{"formula": "Au2 on θ-TaN(0001) terminated by a full NH layer in place of the next N", "case": "lowest flat-lying form", "xc": "DFT (PBEsol)", "remark": "an idealized termination", "shortest intracluster Au–Au distance [Å]": 2.55, "closest contact with a surface H atom [Å]": 2.14, "cluster net charge from Bader analysis [e]": -0.40, "net spin magnetisation of the cluster by Hirshfeld partitioning [Bohr magnetons]": 0.0, "metal–support adhesion energy of the whole cluster, with the free cluster held in its adsorbed shape (positive if bound) [eV]": 0.87}
{"formula": "6-atom Au cluster on the Ta(110) surface", "case": "lowest flat-lying form", "xc": "r2SCAN+rVV10", "shortest intracluster Au–Au distance [Å]": 2.84, "closest contact with a surface Ta atom [Å]": 2.68, "cluster net charge from Bader analysis [e]": -4.00, "net spin magnetisation of the cluster by Hirshfeld partitioning [Bohr magnetons]": 0.0, "metal–support adhesion energy of the whole cluster, with the free cluster held in its adsorbed shape (positive if bound) [eV]": 21.05}
{"formula": "6-atom gold nucleus on the clean monoclinic HfO2(-111) surface", "case": "lowest heaped or upright form", "xc": "r2SCAN+rVV10", "shortest intracluster Au–Au distance [Å]": 2.51, "closest contact with a surface O atom [Å]": 2.07, "cluster net charge from Bader analysis [e]": -0.30, "net spin magnetisation of the cluster by Hirshfeld partitioning [Bohr magnetons]": 0.0, "metal–support adhesion energy of the whole cluster, with the free cluster held in its adsorbed shape (positive if bound) [eV]": 5.57}